crystal & symmetry & system & method & remark & lattice thermal conductivity κ$_L$ (300 K, 1e17 defects/cm³) [W/mK] & lattice thermal conductivity (LTC) with 1 × 10^18 defects/cm^3 at T = 300 K [W/mK] & phononic thermal conductivity at 300 K with 1 × 10¹⁹ defects per cubic centimetre [W/mK] & phonon thermal conductivity at 300 K and a defect density of 1 × 10²⁰ cm⁻³ [W/mK] & lattice part of the thermal conductivity at 300 K with 1 × 10²¹ defects per cm³ [W/mK] \\
\hline
IGZO (ZnInGaO$_4$) & R3m, no. 160 & Zr$_\text{Zn}$ center, ordered approximant, +2 charged defect, excl. free-carrier scattering, directional avg. & PBEsol (partly with r²SCAN force constants) + T-matrix and Boltzmann transport & the same calculation in r2SCAN missed its lab check on dopants that give free carriers; the defect's scattering is probably a little low; the real, disordered material conducts heat much less well & 23.2 & 23.2 & 22.9 & 20.6 & 13.3 \\